Simulation summary

* AlAs (F-43m), recoiling As atom, bonded to 4 Al, 144-atom cell at 0 K, kicked along [0.32 -0.48 1], 26° from pointing at a bonded neighbour, on a line that passes 1.1 Å from the Al atom 2.2 Å ahead: r2SCAN molecular dynamics peak kinetic energy of any non-PKA atom (6.91 eV recoil) 2.3 eV, peak kinetic energy of any non-PKA atom (8.29 eV recoil) 2.7 eV, peak kinetic energy of any non-PKA atom (9.95 eV recoil) 3.2 eV, peak kinetic energy of any non-PKA atom (11.9 eV recoil) 3.9 eV, peak kinetic energy of any non-PKA atom (14.3 eV recoil) 4.7 eV, peak kinetic energy of any non-PKA atom (17.2 eV recoil) 5.6 eV
* gallium(III) phosphide (F-43m, #216), P knock-on, 144-atom simulation box at 0 K, 4 bonded Ga neighbours, impulse along [-0.08 -1 -0.75] at 33° to the direction towards one of them, P atom 3.8 Å forward along the recoil axis and 0.6 Å off it: r2SCAN molecular dynamics peak kinetic energy of any non-PKA atom (20.6 eV recoil) 4.0 eV